crystal & system & theory & remark & C_Q(¹⁷O) [MHz] \\
\hline
a-InGaZnO₄ (low density, 5.53 g/cc) & O atom (bonded to 1 Ga and 3 Zn at 1.91 to 2.27 Å), pristine, quenched model 8 & LAK on r²SCAN geometries & such values missed their lab check; a learned potential made the glass; the sign means little, as η is near 1 & -2.62 \\